Calculations on PtTi2Si2 (space group #127) with HSE06 yield a calculated E_gap of 0.00 eV.

Calculations on Cd2Cs2SSe2 (space group #12) (+2% equibiaxial strain in (100), other strain components zero) with GW (G₀W₀@r²SCAN) yield a calculated E_gap of 2.64 eV.

With HISS+SOC, we obtain for ZrWC2 (space group #166) a calculated E_gap of 0.00 eV.

Calculations on β-arsenic tritelluride (uniaxially strained by -1.5% along [0001]) with HISS yield a calculated E_gap of 0.52 eV. Measurements on unstrained As2Te3 (amorphous) find an optical gap of 0.82 eV (298 K, Tauc extrapolation, quadratic law, optical absorption).

With GAM, we obtain for HfCl2I2 (space group P2/c) a calculated E_gap of 2.45 eV.

With HSE06, we obtain for In2YSbTe6 (space group #6) a calculated E_gap of 0.62 eV.

With evGW0@r²SCAN, we obtain for Mg2CdZn3Te6 (space group P3m1) (+1.6% biaxial strain in the (0001) plane) a calculated E_gap of 2.40 eV.

With HSE06, we obtain for GaAl3BP5 (space group R3m) (-2% biaxial strain in the (0001) plane) a calculated E_gap of 1.62 eV.